Computed values

PET-OMAD-S (machine-learned potential) gives hexagonal CaHgO₂ [No. 194] a modulus of rigidity (Hill average) of 27.40 GPa, a Hill Young's modulus E_H of 73.19 GPa, an elastic constant C11 of 98.55 GPa, an elastic constant C12 of 36.51 GPa, an elastic constant C13 of 52.56 GPa and an elastic constant C33 of 256.6 GPa.
DFT (PBEsol) gives monoclinic gallia (uniaxial strain ∥ [010]: -2%) a lowest zone-center optical phonon frequency (negative if imaginary) of 104.8 1/cm, a mean κ_lat (T = 300 K) of 18.89 W/(m·K) and an average κ_L at 300 K (isotopically pure) of 19.09 W/(m·K). Experimentally, unstrained Ga2O3 (β, C2/m) has a thermal conductivity of 0.2 W/(cm K).